DFT results

compound & symmetry & theory & remark & result & experiment \\
\hline
Ni$_3$Rh$_3$Ga & R$\bar{3}$ & DFT-r2SCAN & - & V$_{zz}$(Ga) 2.15 ×10²¹ V/m²; EFG asymmetry parameter η at the Ga site 0.00; magnitude of the Ga quadrupole coupling constant 8.87 MHz; highest NQR transition frequency for Ga 4.44 MHz & - \\
ordered Sr$_{0.5}$Ca$_{0.5}$CuO$_2$ & Amm2 & DFT-r2SCAN & - & elastic constant C$_{44}$ 8.4 GPa; elastic constant C$_{55}$ 92.8 GPa; elastic constant C$_{66}$ 32.5 GPa & - \\
La2Pd3Zn2 & Cmcm & DFT-r2SCAN & - & La-5d N(E$_F$) per eV per La atom 0.89; La-4f N(E$_F$) per eV per La atom 0.10; Pd-4d N(E$_F$) per eV per Pd atom 0.14; Zn-3d N(E$_F$) per eV per Zn atom 0.007 & - \\
CuB4O7 & Cmcm & DFT-r2SCAN & - & rigidity modulus 143 GPa; Young's modulus E 353 GPa; Poisson ratio (ν) 0.24; crystallographic density D$_x$ 4.07 g/cc; bulk modulus (K) 215 GPa; universal anisotropy index (5G_V/G$_R$ + K$_V$/K$_R$ − 6) 0.26 & - \\
C$_{32}$H$_{16}$Cl$_2$N$_8$Sn & P$\bar{1}$ & r2SCAN+rVV10 shifted to the HSE06 gap & - & long-wavelength limit of the optical refractive index n$_∞$ 2.51; high-frequency dielectric constant 6.28; optical anisotropy Δn in the long-wavelength limit 1.277; 589 nm birefringence 1.621; direct-transition absorption onset at α = 1 × 10⁴ cm⁻¹ 1.34 eV; calculated E$_{onset}$ − E$_g$ 0.04 eV & - \\
Zr4IrPd & P4/mcc & DFT-r2SCAN & - & maximum ρλ over the transport axes 19.9 ×10⁻¹⁶ Ω m² & - \\
Ta2NbRh9 & P4/mmm & DFT-r2SCAN & - & ħω_p (intraband, unscreened) 5.59 eV; smallest eigenvalue of the unscreened plasma frequency tensor 5.51 eV; energy of the lowest plasmon mode 9.96 eV; α$_s$ (opaque sample) 38 %; luminous transmittance T$_{lum}$ for a 10 nm thin film 10 %; spectral width of the hyperbolic regime 0.00 eV & - \\
V$_3$C & Pnma & DFT-r2SCAN & - & average Bader volume of V 10.9 Å^3; average Bader volume of C 10.9 Å^3 & - \\
CsMnIn$_2$Cl$_5$ & I4/mcm & r2SCAN+U+rVV10 & - & average Bader volume of Cs 34.8 Å^3; average Bader volume of Mn 13.7 Å^3; average Bader volume of In 28.9 Å^3; average Bader volume of Cl 31.3 Å^3 & - \\
strontium cobalt vanadate (SrCo$_2$V$_2$O$_8$) & I4$_1$cd & r2SCAN+U & - & net magnetic moment μ 0.0 μ_B/atom & - \\
Sr2Pt3Ga4Ge & P-4m2 & DFT-r2SCAN & - & atomic volume 20 Å³/atom & - \\
Na2Sr3PaSe6 & C2/m & r2SCAN+rVV10 & - & magnitude of m$_s$(Pa) with SOC 0.91 Bohr magnetons; net spin magnetisation including spin-orbit coupling 0.93 μB per formula unit & - \\
KAl(CO3)2 & R-3 & DFT-r2SCAN & - & hole effective mass m$_h$* in the (001) plane 5.9 m₀ & - \\
Y$_4$InSnN$_2$ & P$\bar{6}$m2 & DFT-r2SCAN & - & interband ε$_2$ at 3 eV 7.9; interband ε$_2$ at 5 eV 6.6 & - \\
BaPb$_3$Ti$_4$O$_{12}$ & Pmm2 & DFT-r2SCAN & - & ⟨q$_{Bader}$⟩(Ba) 1.58 e; ⟨q$_{Bader}$⟩(Pb) 1.43 e; ⟨q$_{Bader}$⟩(Ti) 2.29 e; ⟨q$_{Bader}$⟩(O) -1.25 e & - \\
YCrWO$_6$ & P$\bar{3}$1c & r2SCAN+U & - & atomic volume 12 Å³/atom & - \\
Sc$_2$SiTe & R$\bar{3}$m & DFT-r2SCAN & - & Sc–Si nearest-neighbor distance 2.72 Å; Sc–Te nearest-neighbor distance 2.99 Å & - \\
Cu$_3$TeS$_3$F & R3m & DFT-r2SCAN & - & Cu–F nearest-neighbor distance 2.17 Å; Cu–S nearest-neighbor distance 2.25 Å; Te–S nearest-neighbor distance 2.41 Å & - \\
C$_{14}$H$_{11}$BrN$_2$O$_4$ & P$\bar{1}$ & r2SCAN+rVV10 & - & ⟨q$_{Bader}$⟩(C) 0.22 e; ⟨q$_{Bader}$⟩(H) 0.13 e; ⟨q$_{Bader}$⟩(O) -0.85 e; ⟨q$_{Bader}$⟩(N) -0.50 e; ⟨q$_{Bader}$⟩(Br) -0.04 e & - \\
SrTb$_2$S$_4$ & Pnma & DFT-HSE06 & 4f levels left out & calculated smallest valence-to-conduction band separation at the same k-point 2.67 eV & band gap 2.88 eV (orthorhombic) \\
Cd$_2$As$_3$At & C2/c & r2SCAN+rVV10 & - & Cd 4d electron count per atom (filled states) 10; cadmium 4d band centre (filled states only, valence band top at zero) -8.54 eV; As 4s electron count per atom (filled states) 1.7; arsenic 4s band centre (filled states only, valence band top at zero) -10.66 eV; As 4p electron count per atom (filled states) 3.7; arsenic 4p band centre (filled states only, valence band top at zero) -2.87 eV & - \\
Ca$_2$BN$_2$H & Pnma & DFT-HSE06 & - & calculated E$_{gap}$ 4.2 eV & - \\
Mg$_4$Zr & I4/mmm & DFT-r2SCAN & - & calculated E$_{gap}$ 0.0 eV & - \\
NdDyCr$_2$O$_8$ & F222 & r2SCAN+U & - & electron effective mass m$_e$* along the a direction 2.1 m₀; electron mass parallel to the c-axis 8.0 m₀; m$_e$*[010] 8.4 m₀ & - \\
NiMnI$_4$ & R$\bar{3}$m & r2SCAN+U+rVV10 shifted to the HSE06 gap & - & index of refraction at 589 nm for light polarized perpendicular to the c-axis 2.46; RI at 589 nm (along c) 2.35 & - \\
BaAl$_2$Te$_4$ & Cccm & r2SCAN+rVV10 & - & tellurium 5p band centre (filled states only, valence band top at zero) -1.65 eV & - \\
CsZnCrCl$_6$ & P312 & r2SCAN+U+rVV10 & - & net magnetic moment μ 0.0 μ_B/atom & - \\
Ag4InAl2 & P3m1 & DFT-r2SCAN & - & atomic volume 18 Å³/atom & - \\
Nb$_6$Ni$_7$ & R$\bar{3}$m & DFT-r2SCAN & - & d ln M/d ln V 3.58; bulk modulus (K) 210 GPa & - \\
Zr3ZnN & Cmcm & DFT-r2SCAN & - & atomic volume 17 Å³/atom & - \\
YPd$_3$O$_6$ & Cmmm & DFT-r2SCAN & - & elastic constant C$_{11}$ 333 GPa; elastic constant C$_{12}$ 166 GPa; elastic constant C$_{13}$ 123 GPa; elastic constant C$_{22}$ 326 GPa; elastic constant C$_{23}$ 127 GPa; elastic constant C$_{33}$ 281 GPa & - \\
CaNi$_2$Si & Cmcm & DFT-r2SCAN & - & Ni 3d electron count per atom (filled states) 9.0; centre of gravity of the occupied Ni 3d states with respect to the Fermi energy -2.05 eV; Si 3p electron count per atom (filled states) 3.5; centre of gravity of the occupied Si 3p states with respect to the Fermi energy -3.75 eV & - \\